First-principles data

r2SCAN meta-GGA run on B-V2O5 (C2/c), +4.5% biaxial strain in the (010) plane finished: static k value = 156; vs observed: unstrained V2O5 (Pmmn): static permittivity = 13.8
r2SCAN meta-GGA run on tetragonal Co5Rh (P4/mmm) finished: ΔEf = 0.0 eV per atom
WC run on orthorhombic AlGaMg (Imma) finished: calculated band gap = 0.0 eV
r2SCAN+rVV10+SOC run on cubic CaZrF6 (Fm-3m) finished: ΔEf = -4.1 eV per atom
r2SCAN meta-GGA run on tetragonal In3NaP2Te2 (P-4m2), using the AgIn3P2Te2 cell parameters finished: mean nearest-neighbour (NN) spacing = 2.644 Å, Na-site bond length averaged over the 4 nearest neighbours = 2.905 Å
HSEsol run on 3R-TaS2 (R3m) finished: calculated band gap = 0.0 eV
PET-OMat-S (machine-learned potential) run on Mg3PtAl3Si2 (P-62m) finished: lowest optical-branch frequency at the BZ center (negative for an imaginary mode) = 137.0 cm⁻¹
DFT (PBEsol) run on cubic AuPSr2 (Fm-3m) finished: electron effective mass m* = 0.13 m_0
DFT (PBEsol) run on HP-bismuth(III) oxide (P31c), (10-10)-plane biaxial strain: +1.6%, cell clamped out of plane finished: calculated band gap = 1.5 eV; vs observed: unstrained Bi2O3 (P21/c): band gap = 2.9 eV
r2SCAN meta-GGA run on InGa2P3 (I-4m2), +1.2% biaxial strain in the (001) plane finished: a-axis lattice constant = 3.997 Å, c = 16.71 Å, theoretical density = 4.319 g/cm³, mean nearest-neighbour (NN) spacing = 2.412 Å, d_min(In–first shell) = 2.530 Å, longest In–neighbour distance in the first coordination sphere = 2.530 Å
r2SCAN meta-GGA run on tetragonal Cu2InO4 (I4_1/a) finished: total magnetic moment per atom = 0.1 μB/atom
r2SCAN+D3(BJ) run on hexagonal aluminum diboride (P6/mmm) finished: cell volume per atom = 8 Å³/atom
r2SCAN meta-GGA run on rhombohedral La2MnSn (R3m) (remark: not the ground state) finished: N(E) within ~0.2 eV of EF = 0.972 states/eV per atom, Fermi velocity averaged over the Fermi surface = 2.464 10⁵ m/s, spin polarization near the Fermi level = -55.15 %, maximum local spin moment = 4.073 Bohr magnetons
HSE06 hybrid DFT run on orthorhombic GaLaSe2 (Pmn2_1) finished: B0 = 58 GPa
LAK run on tetragonal AlNiSc2 (P4/mmm) finished: calculated band gap = 0.0 eV
r2SCAN meta-GGA run on orthorhombic AlBGaP3 (Imm2), using the GaAlBAs3 cell parameters (remark: without LO-TO splitting) finished: highest optical phonon frequency at Γ = 587 cm⁻¹